First-principles data

Mg<sub>2</sub>SeTe [P3m1], under 1.5 GPa / revPBE0 / calculated direct band gap: 3.441 eV
RhAgS<sub>2</sub> [R-3m] / hybrid DFT (HSE06) / calculated direct band gap: 2.235 eV